Q: What does r2SCAN give for intermetallic ScPd3 in P63/mmc?
A: The modulus of rigidity (G) is 52 GPa and the E is 142 GPa.

Q: What does r2SCAN+rVV10 give for Hf2Ge8TaMoF32 in P-1?
A: The modulus of rigidity (G) is 12 GPa and the E is 31 GPa.

Task: estimate the r2SCAN result for ordered ZrSe1.5S1.5 in Pm.
Answer: modulus of rigidity (G) 18 GPa and E 46 GPa

Task: estimate the r2SCAN result for the cesium cadmium oxide Cs2Cd2O3 in P21/m.
Answer: modulus of rigidity (G) 16 GPa and E 43 GPa

Task: estimate the r2SCAN result for ZrGe2O6 in P-31m.
Answer: modulus of rigidity (G) 126 GPa and E 321 GPa

Task: estimate the r2SCAN result for Hf3SiC2 in P63/mmc.
Answer: modulus of rigidity (G) 137 GPa and E 332 GPa

Task: estimate the r2SCAN result for BeSiN2 in Pbam.
Answer: modulus of rigidity (G) 181 GPa and E 434 GPa

Task: estimate the r2SCAN result for Si30BC28N in P3.
Answer: modulus of rigidity (G) 199 GPa and E 461 GPa

Q: What does r2SCAN give for the lanthanum yttrium aluminum oxide LaYAl2O6 in Pmc21?
A: The modulus of rigidity (G) is 123 GPa and the E is 305 GPa.

Q: What does r2SCAN give for ReTaZnON3 in P-4m2?
A: The modulus of rigidity (G) is 102 GPa and the E is 265 GPa.

Q: What does r2SCAN give for intermetallic WOs3Ir3 in P63/m?
A: The modulus of rigidity (G) is 238 GPa and the E is 596 GPa.

Q: What does r2SCAN+rVV10 give for BiIF2 in P-3m1?
A: The modulus of rigidity (G) is 22 GPa and the E is 58 GPa.

Task: estimate the r2SCAN+rVV10 result for TlTaF8 in Cmmm.
Answer: modulus of rigidity (G) 21 GPa and E 53 GPa

Task: estimate the r2SCAN result for FeB-type CuY in Pnma.
Answer: modulus of rigidity (G) 26 GPa and E 68 GPa

Q: What does r2SCAN+rVV10 give for HgBeTe2 in I-42d?
A: The modulus of rigidity (G) is 25 GPa and the E is 64 GPa.

Q: What does r2SCAN+rVV10 give for YBO3 in R-3c?
A: The modulus of rigidity (G) is 59 GPa and the E is 157 GPa.

Q: What does r2SCAN+rVV10 give for the bismuth vanadium tungsten oxide BiVWO7 in P-1?
A: The modulus of rigidity (G) is 49 GPa and the E is 120 GPa.

Task: estimate the r2SCAN result for InGa2AlO6 in C2/m.
Answer: modulus of rigidity (G) 73 GPa and E 193 GPa

Task: estimate the r2SCAN result for the barium palladium germanide Ba2Pd3Ge in R-3m.
Answer: modulus of rigidity (G) 13 GPa and E 36 GPa

Q: What does r2SCAN+rVV10 give for the calcium magnesium fluoride Ca3Mg5F16 in P21/c?
A: The modulus of rigidity (G) is 46 GPa and the E is 113 GPa.

Task: estimate the r2SCAN result for Ti3N2 in Immm.
Answer: modulus of rigidity (G) 133 GPa and E 331 GPa

Task: estimate the r2SCAN result for the beryllium tungsten nitride Be3WN4 in I-42m.
Answer: modulus of rigidity (G) 115 GPa and E 288 GPa

In the lab, Cu0.5Ni0.5 (alloy, Fm-3m) shows a Young's modulus of 200 GPa (film, homogeneous annealed foil, (111) texture, in-plane, microtensile test).
Q: What does r2SCAN give for L11 CuNi?
A: The modulus of rigidity (G) is 81 GPa and the E is 213 GPa.

Task: estimate the r2SCAN+rVV10 result for MgAl2SiN4 in P21.
Answer: modulus of rigidity (G) 119 GPa and E 299 GPa

Q: What does r2SCAN+U give for the cesium lithium cobalt oxide Cs2Li2CoO4 in P-1?
A: The modulus of rigidity (G) is 20 GPa and the E is 52 GPa.

Task: estimate the r2SCAN result for the titanium molybdenum nitride Ti7MoN8 in Cmmm.
Answer: modulus of rigidity (G) 189 GPa and E 469 GPa

Q: What does r2SCAN+rVV10 give for the nickel tin antimonide Ni2SnSb in Pmma?
A: The modulus of rigidity (G) is 60 GPa and the E is 157 GPa.

Q: What does r2SCAN give for Fe4BSb2 in I4/mcm?
A: The modulus of rigidity (G) is 28 GPa and the E is 75 GPa.

Q: What does r2SCAN give for NaTaW3S8 in P63/mmc?
A: The modulus of rigidity (G) is 29 GPa and the E is 72 GPa.

Q: What does r2SCAN+D4 give for ScIrTe4 in P2/m?
A: The modulus of rigidity (G) is 10 GPa and the E is 29 GPa.

Q: What does r2SCAN give for Sc7HfAg4Ga4 in P-43m?
A: The modulus of rigidity (G) is 41 GPa and the E is 107 GPa.

Task: estimate the r2SCAN result for Nb4N5 in I4/m.
Answer: modulus of rigidity (G) 172 GPa and E 431 GPa